DFT results

amorphous indium gallium zinc oxide with an atomic ratio of In:Ga:Zn = 5:1:6, O atom (bonded to 2 In and 1 Zn; 3.10 Å from the defect) at an O vacancy holding one H (charge -1; as H on metal; the missing O was bonded to 3 In; nearest metals In at 1.9 Å, In at 2.2 Å, In at 2.4 Å, In at 2.5 Å and Ga at 3.6 Å) / DFT-r2SCAN (remark: such values missed their lab check; a learned potential made the glass; it may ionize in a larger cell; metals trap two of the electrons, and in HSE06 such forms are almost never as stable as charge +1; includes a lasting rearrangement of the glass) / ¹⁷O C_Q 4.93 MHz / EFG asymmetry parameter η 0.71
melt-quenched amorphous InGaZnO₄ (quench rate 270 K/ps), O atom (bonded to 1 In and 2 Ga; to 2 In and 2 Ga without the defect; 2.60 Å from the defect) at interstitial H (charge +1; as a hydroxyl; nearest metals Zn at 2.4 Å, Zn at 2.5 Å, Zn at 2.6 Å, Ga at 2.6 Å and In at 2.6 Å) / DFT-r2SCAN (remark: such values missed their lab check; a learned potential made the glass) / ¹⁷O C_Q 4.63 MHz / EFG asymmetry parameter η 0.45
amorphous indium gallium zinc oxide with an atomic ratio of In:Ga:Zn = 2:1:1, O atom (bonded to 2 In and 1 Ga; 3.79 Å from the defect) at an O vacancy holding one H (charge +1; as H on metal; the missing O was bonded to 4 In; nearest metals In at 2.0 Å, In at 2.3 Å, In at 2.5 Å, In at 2.7 Å and In at 3.6 Å) / LAK on r²SCAN geometries (remark: such values missed their lab check; a learned potential made the glass) / ¹⁷O C_Q 3.28 MHz
amorphous indium gallium zinc oxide with an atomic ratio of In:Ga:Zn = 3:2:1, O atom (bonded to 2 In and 1 Ga at 1.82 to 2.22 Å), pristine, quenched model 2 / r²SCAN with semicore states (remark: such values missed their lab check; a learned potential made the glass) / ¹⁷O C_Q 4.59 MHz
amorphous ternary oxide containing indium and gallium in a mole ratio of 1 to 1, O atom (bonded to 2 In and 1 Ga; 3.49 Å from the defect) at interstitial H (charge -1; as H on metal; nearest metals Ga at 1.7 Å, Ga at 2.2 Å, In at 2.3 Å, In at 2.9 Å and Ga at 3.1 Å) / LAK on r²SCAN geometries (remark: such values missed their lab check; a learned potential made the glass; usually not the lowest form at this charge; includes a lasting rearrangement of the glass) / ¹⁷O C_Q 4.00 MHz
amorphous In-Ga-Zn oxide (In:Ga:Zn = 1:1:2), O atom (bonded to 1 In, 1 Ga and 2 Zn at 1.92 to 2.19 Å), defect-free, quenched sample 1 / LAK on r²SCAN geometries (remark: such values missed their lab check; a learned potential made the glass) / ¹⁷O C_Q 2.34 MHz
amorphous indium gallium zinc oxide with an atomic ratio of In:Ga:Zn = 2:1:2, O atom (bonded to 3 In and 1 Ga; 3.16 Å from the defect) at an O vacancy holding one H (charge -1; as H on metal; the missing O was bonded to 3 In and 1 Ga; nearest metals Ga at 1.6 Å, In at 2.2 Å, In at 2.4 Å, In at 2.5 Å and Ga at 3.4 Å) / LAK on r²SCAN geometries (remark: such values missed their lab check; a learned potential made the glass; it may ionize in a larger cell; metals trap two of the electrons, and in HSE06 such forms are almost never as stable as charge +1; includes a lasting rearrangement of the glass) / ¹⁷O C_Q -2.45 MHz
amorphous Ga-Zn oxide (Ga:Zn = 5:1), O atom (bonded to 3 Ga at 1.85 to 1.93 Å), defect-free, quenched sample 1 / HSE06 on r²SCAN geometries (remark: such values missed their lab check; a learned potential made the glass) / ¹⁷O C_Q 5.69 MHz
amorphous In2O3, O atom (bonded to 4 In; 3.29 Å from the defect) at an O vacancy (charge 0; the missing O was bonded to 3 In; nearest metals In at 1.5 Å, In at 2.0 Å, In at 2.3 Å, In at 3.4 Å and In at 3.6 Å) / LAK on r²SCAN geometries (remark: such values missed their lab check; a learned potential made the glass; it may ionize in a larger cell) / ¹⁷O C_Q 1.05 MHz
amorphous ternary oxide containing indium and gallium in a mole ratio of 2 to 1, O atom (bonded to 4 In; 3.18 Å from the defect) at an O vacancy (charge 0; the missing O was bonded to 4 In; nearest metals In at 1.9 Å, In at 2.1 Å, In at 2.2 Å, In at 2.6 Å and In at 3.6 Å) / DFT-r2SCAN (remark: such values missed their lab check; a learned potential made the glass; it may ionize in a larger cell) / ¹⁷O C_Q 2.23 MHz / EFG asymmetry parameter η 0.44
amorphous indium gallium zinc oxide with an atomic ratio of In:Ga:Zn = 4:2:3, O atom (bonded to 1 In, 1 Ga and 2 Zn; 3.93 Å from the defect) at an O vacancy (charge +2; the missing O was bonded to 2 In, 1 Ga and 1 Zn; nearest metals Ga at 2.1 Å, In at 2.4 Å, In at 2.5 Å, Zn at 2.7 Å and In at 3.0 Å) / HSE06 on r²SCAN geometries (remark: such values missed their lab check; a learned potential made the glass) / ¹⁷O C_Q 1.47 MHz
amorphous ternary oxide containing indium and zinc in a mole ratio of 1 to 2, O atom (bonded to 3 In and 1 Zn; to 2 In and 1 Zn without the defect; 3.57 Å from the defect) at an O vacancy holding one H (charge -1; as H on metal; the missing O was bonded to 2 In and 2 Zn; nearest metals Zn at 1.9 Å, Zn at 2.0 Å, In at 2.2 Å, In at 2.4 Å and Zn at 3.3 Å) / DFT-r2SCAN (remark: such values missed their lab check; a learned potential made the glass; it may ionize in a larger cell; metals trap two of the electrons, and in HSE06 such forms are almost never as stable as charge +1) / ¹⁷O C_Q 3.31 MHz / EFG asymmetry parameter η 0.19